First-principles data

formula; symmetry; theory; calculated E_g (direct) [eV]; measured
tetragonal BiOI; P4/nmm; HSE06; 2.64; smallest direct gap = 1.94 eV (298 K, optical absorption)